DFT (PBEsol) predicts that Cu (Fm-3m) has an electronic density of states near the Fermi level (within about 0.2 eV) of 0.296 states/eV per atom, an average Fermi velocity of 10.96 10⁵ m/s, an arithmetic mean of the Voigt and Reuss shear moduli of 58.55 GPa, an E_VRH of 157.0 GPa, a C11 of 204.3 GPa and a C12 of 144.6 GPa. Experimentally, it has a shear modulus of 48 GPa (polycrystal, 293 K), a Young's modulus of 125 GPa (fcc), a C11 of 176.2 GPa (fcc) and a C12 of 121.4 GPa (A1, single crystal, 298 K, adiabatic).